Computed values

GeNiTi half-Heusler by PBE0 -> G_Hill 96.29 GPa, modulus of elasticity (Hill average) 242.1 GPa, C11 273.7 GPa, C12 112.5 GPa, C44 108.5 GPa, Poisson's ratio (Voigt–Reuss–Hill average) 0.257
HgIn₄Te₃ in P2/c, no. 13 by PET-OMAD-S (machine-learned potential) -> G_Hill 13.45 GPa, modulus of elasticity (Hill average) 36.36 GPa, Poisson's ratio (Voigt–Reuss–Hill average) 0.351, longitudinal wave velocity of the polycrystalline aggregate 2.784 km s⁻¹, polycrystalline shear wave velocity 1.333 km s⁻¹, elastic Debye temperature θD 146.0 K